{"formula": "Si(100)-(2×1) with H-Si-Si-H surface dimers (one H per dimer atom)", "case": "reaction Si-H* + PCl3 → Si-Cl* + PHCl2, supercell area 1.18 nm², p_gas = 10 Pa", "xc": "transition-state theory on HSE06-D3(BJ)//r2SCAN+rVV10", "remark": "r2SCAN+rVV10 missed its lab check on sticking probabilities", "Arrhenius activation energy referenced to the adsorbed state at 250 °C [eV]": 1.32, "log10 of the rate constant from the adsorbed state in s⁻¹ at 250 °C": -0.2, "decadic logarithm of the reverse reaction rate constant, k in s⁻¹, at 250 °C": -6.0, "log10 of the reaction probability per impingement at T = 250 °C": -12.6}
{"formula": "CS⁻ formation by electron attachment to gas-phase HCS with loss of a neutral hydrogen atom", "xc": "r2SCAN-D4//ωB97X-D3(BJ)", "remark": "not checked against measurements", "Eth (thermochemical, 0 K) [eV]": 2.10}
{"formula": "amorphous InGaZnO_x (In/Ga/Zn molar ratio 1/3/2)", "case": "O atom (neighbours Ga at 1.90 Å (which has 4 O), Ga at 2.04 Å (5 O), Zn at 2.05 Å (4 O); 2.38 Å from the defect) at an O vacancy (charge +2; the missing O was bonded to 2 In, 1 Ga and 1 Zn; nearest metals In at 2.1 Å, Ga at 2.2 Å, Zn at 2.5 Å, Zn at 3.6 Å and In at 3.6 Å)", "xc": "HSE06 ΔSCF on r2SCAN geometries", "remark": "not checked against measurements; a learned potential made the glass; without the cell's charged background, about 0.2 eV higher per unit of positive charge", "O 1s BE shift vs. mean O BE of the defect-free film [eV]": 0.14}
{"formula": "amorphous GaZnO_x (Ga/Zn = 5/1)", "case": "O vacancy (charge +1; the missing O was bonded to 3 Ga; nearest metals Ga at 1.8 Å, Ga at 2.0 Å, Ga at 2.3 Å, Ga at 3.2 Å and Ga at 3.7 Å)", "xc": "r2SCAN meta-GGA", "remark": "not checked against measurements; a learned potential made the glass; this form is never the stable one in HSE06", "rms width of the whole ESR spectrum from In, Ga and H hyperfine coupling [mT]": 95.5, "standard deviation of the full EPR spectrum due to In, Ga and H hyperfine splittings excluding the largest-contributing nucleus [mT]": 11.7, "spin participation number divided by the number of atoms in the cell (N ≈ 170)": 0.032}
{"formula": "InGaZnO4 (IGZO)", "sg": "P2/m", "case": "oxygen-site nitrogen (N_{O}), cation-ordered structure, O site coordinated by 2 Ga + 2 Zn, average distance 1.99 Å, total magnetic moment 1 μB for q = +2 and 2 μB for q = +1, metastable configuration for q = +1", "xc": "r2SCAN meta-GGA", "remark": "one charge is never the lowest (negative U); a lower electronic state was found; one charge would lose its carrier to a band; such values missed their lab check", "relaxation energy in charge state +2, from the equilibrium geometry of charge state +1 [eV]": 0.79, "Huang–Rhys factor for lattice relaxation after the charge-state change +1 → +2, evaluated in charge state +2": 29, "effective phonon energy at charge +2, +2/+1 configuration coordinate [meV]": 20, "effective phonon energy at charge +1, +2/+1 configuration coordinate [meV]": 13, "full width at half maximum of the emission band at 0 K for hole capture at charge +1 [eV]": 0.43}
{"formula": "fcc Cu Σ13 (431)[-111] symmetric tilt grain boundary containing Ru", "case": "0.98 nm² per solute atom", "xc": "DFT (PBEsol)", "remark": "only its sign in r2SCAN was checked against measurements", "Rice-Wang ΔW_sep per solute, no solute migration to a better surface site after cleavage (< 0 embrittling) [eV]": 0.60}
{"formula": "bare TiN(100)", "case": "reaction Hf(NMe2)4 → C8H23HfN4* + H* (by C-H scission, on the surface's metal atoms; Hf(NMe2)4 = tetrakis(dimethylamido)hafnium) at a full inhibitor layer of butylphosphonic acid (bound by BuPO3H2 → PC4H10O3* + ½ H2; 5.6 per nm²), 1.78 nm² cell", "xc": "optB88-vdW//r2SCAN+rVV10", "remark": "not checked against measurements; a surface atom is drawn up, over an unknown barrier; from a constrained structure, not a true saddle; its electronic state is in doubt", "apparent barrier (transition state vs. separated reactants) [eV]": 8.93, "activation energy from the adsorbed state [eV]": 9.66, "change in transition-state energy due to the inhibitor (inhibited − uninhibited, most favorable site on each) [eV]": 10.70}
{"formula": "gas-phase reaction TaCl4(acac) → TaCl4 + acac", "case": "acac: acetylacetonato", "xc": "a collision-limit estimate on ωB97M-V//PBE0-D3(BJ)", "remark": "not checked against measurements", "log10(k∞,max/s⁻¹) at 200 °C": -23.0, "log10(k∞,max/s⁻¹) at 300 °C": -15.3, "log10(k∞,max/s⁻¹) at 400 °C": -10.0}
{"formula": "aqueous cleavage of the Si-O bond of Si(OH)-O at a bridgehead of the cage Si(OSiH2O)3SiH (a cluster model of SiO2) by acid hydrolysis with H3O⁺", "case": "explicit solvation by 3 further H2O, 1 mol dm⁻³ etchant, by an associative mechanism", "xc": "ωB97M-V/SMD//B3LYP-D4", "remark": "this method missed its lab check; probably too high, as the hydronium must stay beside the bond", "ΔGRC relative to isolated reactants (T = 25 °C) [kJ/mol]": 41.7, "ΔG at 25 °C from the separated reactants to the first transition state (Si–O bond formation with hydrogen transfer) [kJ/mol]": 85.8, "Gibbs free energy at 25 °C of adduct intermediate Int1 referenced to the infinitely separated reactants [kJ/mol]": 81.4, "ΔG‡(TS2, H transfer) measured from the separated reactants at 25 °C [kJ/mol]": 89.1, "ΔG of the second intermediate vs. separated reactants (adduct, 25 °C) [kJ/mol]": 82.6, "free energy of the third transition state (Si-O bond breaking with hydrogen transfer) with respect to the isolated reactants at 25 °C [kJ/mol]": 92.7}
{"formula": "HfN (hafnium nitride)", "sg": "Fm-3m", "case": "nitrogen-site zinc (Zn_{N})", "xc": "r2SCAN meta-GGA", "remark": "not checked against measurements", "dissolution energy of Zn with bulk Zn and N2 as reference states [eV]": 6.85}
{"formula": "bare Ru(0001)", "case": "reaction [C2H3O2]* + Ru(dmpd)2 → dmpd* + [C2H3O2]Ru(dmpd)* (Ru(dmpd)2 = bis(2,4-dimethylpentadienyl)ruthenium) at a full inhibitor layer of acetic acid (bound by AcOH → C2H3O2* + ½ H2; 7.6 per nm²), 1.57 nm² cell", "xc": "rev-vdW-DF2//r2SCAN+rVV10", "remark": "not checked against measurements; a surface atom is drawn up, over an unknown barrier; from a constrained structure, not a true saddle; its electronic state is in doubt", "apparent barrier (transition state vs. separated reactants) [eV]": 8.20, "activation energy from the adsorbed state [eV]": 8.64}
{"formula": "parallel-stacked MoSe2-on-WSe2 heterobilayer in the AbA BcB configuration", "case": "sites lettered from the bottom, anions in capitals, strained to a common lattice, in an applied vertical field D/ε0, positive upward, atoms held fixed, steps are vacuum above minus below, without the applied field's own drop", "xc": "DFT-LDA", "remark": "not checked against measurements", "potential step ΔV under a vertical field of -2 V/nm [mV]": -2362.0, "potential step ΔV under a vertical field of -1 V/nm [mV]": -1237.6, "potential step ΔV under a vertical field of -0.4 V/nm [mV]": -562.9, "potential step ΔV under a vertical field of 0 V/nm [mV]": -113.4, "potential step ΔV under a vertical field of 0.4 V/nm [mV]": 336.1, "potential step ΔV under a vertical field of 1 V/nm [mV]": 1010.5}
{"formula": "alpha-quartz silica", "case": "silicon-site palladium (Pd_{Si}), spin magnetic moments of 1 and 2 μB in charge states +1 and 0, respectively", "xc": "r2SCAN meta-GGA", "remark": "the spin is unsure; a lower state was found; from an extrapolated curve; such values missed their lab check", "relaxation energy in charge state +1, from the equilibrium geometry of charge state 0 [eV]": 0.80, "Huang–Rhys factor for lattice relaxation after the charge-state change 0 → +1, evaluated in charge state +1": 27}
{"formula": "free-standing (011) slab of monoclinic (P21/c) HfO2 with 8 cation layers", "case": "peroxide-type oxygen adsorption on both sides, 1 O per side per 37 Å² cell", "xc": "r2SCAN+rVV10", "remark": "not checked against measurements", "⟨q_Bader⟩ of cations in cation layer 1 (surface layer = 1, average of both faces) [e]": 2.59, "⟨q_Bader⟩ of cations in cation layer 2 (surface layer = 1, average of both faces) [e]": 2.63, "⟨q_Bader⟩ of cations in cation layer 3 (surface layer = 1, average of both faces) [e]": 2.65, "⟨q_Bader⟩ of cations in cation layer 4 (surface layer = 1, average of both faces) [e]": 2.65}
{"formula": "gaseous Te(vinyl)Cl", "case": "name: chloro(vinyl)tellurium", "xc": "ωB97M-V//ωB97X-D3(BJ)", "energy change on structural relaxation of the cation after vertical ionization [eV]": -0.05, "anion energy change on optimisation from the neutral molecule's geometry [eV]": -1.07}
{"formula": "reaction NH3* + F* → NH2* + HF* on the Mo(111) surface", "xc": "harmonic transition-state theory on optB88-vdW//rev-vdW-DF2", "remark": "the same calculation in rev-vdW-DF2 missed its lab check on barriers; a lower minimum lies just before the saddle", "base-10 logarithm of the per-site forward rate constant in s⁻¹ at 200 °C and unit coverages": 2.1, "base-10 logarithm of the per-site forward rate constant in s⁻¹ at 300 °C and unit coverages": 3.8, "base-10 logarithm of the per-site forward rate constant in s⁻¹ at 400 °C and unit coverages": 5.0}